Formula, Case, Theory, Remark, Result
"benzene adsorbed on dried amorphous SiO2, with strained, exposed Si and 1.4 free OH per nm²", "coverage 0.69 per nm², intact", r2SCAN+rVV10, "one small patch, and a learned potential made the glass; the surface is metastable, as it has a lower form", deformation energy of the surface 0.07 eV; adsorbate distortion energy 0.00 eV; interaction energy between the deformed adsorbate and the deformed surface -0.75 eV; nonlocal dispersion component of E_ads -0.37 eV
BCl3 adsorption on Si(100)-2×1 with a single F on each atom of every dimer, "coverage 0.85 per nm², intact", r2SCAN+rVV10, "at best metastable, as a reacted form is lower in r2SCAN+rVV10", deformation energy of the surface 0.03 eV; adsorbate distortion energy 0.00 eV; interaction energy between the deformed adsorbate and the deformed surface -0.32 eV; nonlocal dispersion component of E_ads -0.20 eV; change in zero-point energy upon adsorption 0.01 eV; highest harmonic wavenumber of the adsorbate 954 cm⁻¹
NiCp2 adsorbed on amorphous HfO2 with 6.7 OH per nm², "coverage 0.84 per nm², intact", r2SCAN+rVV10, "one small patch, and a learned potential made the glass", deformation energy of the surface 0.03 eV; adsorbate distortion energy 0.02 eV; interaction energy between the deformed adsorbate and the deformed surface -1.07 eV; nonlocal dispersion component of E_ads -0.61 eV
WCl6 on Ru(0001)-(1×1)-H with H in fcc hollow sites, "coverage 0.99 per nm², intact", r2SCAN+rVV10, -, deformation energy of the surface 0.02 eV; adsorbate distortion energy 0.02 eV; interaction energy between the deformed adsorbate and the deformed surface -0.83 eV; nonlocal dispersion component of E_ads -0.51 eV
O atom adsorbed on an otherwise clean α-Al2O3(0001) slab, coverage 0.73 per nm², r2SCAN+rVV10, -, deformation energy of the surface 0.73 eV; interaction energy between the deformed adsorbate and the deformed surface -2.77 eV; nonlocal dispersion component of E_ads -0.08 eV; change in zero-point energy upon adsorption 0.08 eV; highest harmonic wavenumber of the adsorbate 916 cm⁻¹
"SiMe3(NEt2) adsorbed on TiN(111), with a full layer of NH in the places of the next N", "coverage 1.08 per nm², intact", r2SCAN+rVV10, an idealized termination, deformation energy of the surface 0.01 eV; adsorbate distortion energy 0.01 eV; interaction energy between the deformed adsorbate and the deformed surface -0.70 eV; nonlocal dispersion component of E_ads -0.55 eV
"SiMe3(NHSiMe3) adsorbed on hydroxylated wurtzite ZnO(10-10), with 3.0 terminal OH, 3.0 bridging OH and 3.0 H2O per nm²", "coverage 0.75 per nm², intact", r2SCAN+rVV10, -, deformation energy of the surface 0.05 eV; adsorbate distortion energy 0.04 eV; interaction energy between the deformed adsorbate and the deformed surface -1.06 eV; nonlocal dispersion component of E_ads -0.53 eV